Computed values

Q: What does DFT (r2SCAN) give for Ba2CdAl2O6 (space group C2/m)?
A: The energy of formation is -2.58 eV/atom.

Q: What does EAM (force field) give for AgCuAl$_{6}$ (space group Fm$\bar{3}$m, no. 225)?
A: The lowest optical phonon at the zone centre (negative if imaginary) is 82.69 cm⁻¹.

Q: What does hybrid DFT (HSE06) give for CdAlBiTe (space group R3m)?
A: The calculated smallest direct gap is 0.545 eV and the hole mass (harmonic mean over directions) is 0.076 m_e.

Task: estimate the GAM result for Cd$_{3}$Zn$_{5}$S$_{5}$Se$_{3}$ (space group P3m1, no. 156).
Answer: calculated band gap 1.41 eV

Task: estimate the BEEF-vdW result for MgTiIrRh (space group F$\bar{4}$3m, no. 216).
Answer: energy of formation -0.77 eV/atom

Q: What does r2SCAN+SOC give for TiMo2Ru3 (space group P4/mmm)?
A: The energy of formation is -0.14 eV/atom.

Task: estimate the hybrid DFT (HSE06) result for CsRb$_{2}$BiF$_{6}$ (space group R3, no. 146).
Answer: calculated smallest direct gap 6.237 eV, shear modulus (Hill average) 8.17 GPa, Young's modulus (Hill average) 21.78 GPa, elastic constant C11 41.35 GPa, elastic constant C12 24.24 GPa and elastic constant C13 15.21 GPa

Q: What does DFT (PBEsol) give for RuRh$_{2}$ (space group I4/mmm, no. 139)?
A: The resistivity times mean free path, ρλ (in the basal plane) is 4.005 10⁻¹⁶ Ω m² and the resistivity times mean free path, ρλ (along c) is 6.687 10⁻¹⁶ Ω m².

Task: estimate the DFT (PBEsol) result for fcc iridium (space group Fm$\bar{3}$m, no. 225).
Answer: bulk modulus 391 GPa
As measured, it has a bulk modulus of 355 GPa (fcc, 300 K).

Task: estimate the rVV10 result for Au$_{2}$Tl$_{2}$I$_{3}$Br$_{5}$ (space group P1, no. 1) (-1.5% isotropic strain within the (001) plane) (remark: without LO-TO splitting).
Answer: top optical phonon 217 cm-1

Task: estimate the DFT (PBEsol) result for In3AlSb3As (space group Pmm2).
Answer: bulk modulus 48 GPa

Q: What does DFT-LDA give for ZnPbF$_{6}$ (space group R$\bar{3}$, no. 148) (remark: doubtful)?
A: The mean electronic relative permittivity is 4.017 and the long-wavelength refractive index (mean over directions) is 2.004.